| Compound | Case | Functional | Remark | Polarization reversal barrier [meV per formula unit] | Energy difference between the reversed and initial states at fixed dopant positions [meV per formula unit] | Spontaneous polarization Ps (half the switched charge along c) [μC/cm2] |
|---|---|---|---|---|---|---|
| polar orthorhombic (Pca21) HfO2 with Ce on 6.25% of the cation sites | (111) film at 0% biaxial strain, one quasi-random Hf30Ce2O64 cell, uniform polarization reversal through the tetragonal structure | PBEsol | not checked against measurements | 66.5 | 2.8 | 51.8 |